Calculated properties

According to DFT (r2SCAN), CuAl₇ intermetallic (space group C2/m, monoclinic) (-2.4% (001) biaxial strain) has a longest Al–X distance (X = first-shell neighbor) of 2.846 Å and a perpendicular strain ε_⊥ along the (001) normal of 2.273 %.

At the DFT (r2SCAN) level, KLi₇Fe₂O₆ (potassium lithium iron oxide) (space group C2/m, monoclinic) shows a highest spin moment of any atom of 3.500 μB.

At the MS2 level, MoAs (molybdenum arsenide) (space group I4₁md, tetragonal) shows an E_f of -0.26 eV atom⁻¹.

At the DFT (PBE) level, HfPt3Si4 (space group Pm) (+0.8% uniaxial strain along [100]) shows a V/N of 16.4 Å³/atom.

At the PBE+U level, hexagonal K₂MnF₆ shows a net magnetic moment μ of 0.33 Bohr magnetons per atom.

According to r²SCAN+rVV10, ZrTaTe₄ (zirconium tantalum telluride) (space group P3̄m1, trigonal) (-0.75% uniaxial strain parallel to [112̄0]) has a near-Fermi-level density of states (DOS, window half-width ≈ 0.2 eV) of 0.512 states/eV per atom.

According to DFT (PBEsol), La2AlRuSe6 (space group P4/mmm) has a near-Fermi-level density of states (DOS, window half-width ≈ 0.2 eV) of 0.532 states/eV per atom and a DOS spin polarization near E_F of -49.81 %.

At the PET-OMAD-S (machine-learned potential) level, CaGa₂P₂ (calcium gallium phosphide) (space group P6₃/mmc, hexagonal) shows a V/N of 20.5 Å³/atom.

According to DFT (PBE), GaAl₂P₂As (space group Imm2, orthorhombic) (+4.5% shear deformation between [001] and [100]) has a lowest zone-centre optic mode frequency (negative when imaginary) of 98.53 cm-1.

According to DFT-LDA, ordered Sn₀.₀₆₂₅Ge₀.₀₆₂₅Si₀.₈₇₅ (space group P4̄2m, tetragonal) (remark: doubtful: the gap is so narrow that the bands may be inverted) has a conduction-band effective mass of 0.26 m₀.

At the DFT (PBEsol) level, B20 CoSi shows a V/N of 10.5 Å³/atom.

At the HSE06@PBE level, an atomically thin sheet of Sn₃PbO₄ (tin lead oxide) (+1.6% in-plane uniaxial strain perpendicular to the shortest lattice vector) (remark: doubtful) shows an E_vac − E_CBM of 2.48 eV.

At the SevenNet-l3i5 (machine-learned potential) level, Cd₂Zn₂S₃Se (space group P3m1, trigonal) shows a single-crystal elastic constant C44 of 14.76 GPa, a VRH Poisson's ratio of 0.360, a v_L (polycrystal) of 4.148 km/s, a speed of sound (shear waves, polycrystal) of 1.939 km/s and a Debye temperature from elastic wave velocities of 225.3 K.

Experiment gives BaTiO3 (Pm-3m) a band gap of 3.41 eV (thermal gap from high-temperature equilibrium conductivity (above 600 C), conductivity minimum vs PO2). According to GW (G₀W₀@PBE), cubic BaTiO₃ (space group Pm3̄m, cubic) has a theoretical E_g^dir of 3.213 eV.

At the DFT (PBE) level, CaGa₂ intermetallic (space group P6₃/mmc, hexagonal) (under an applied pressure of 0.5 GPa) shows a relative volume change of -1.040 %.

At the DFT (PBEsol) level, an atomically thin sheet of TiBr₃ (titanium bromide) shows a highest spin moment of any atom of 0.740 μB.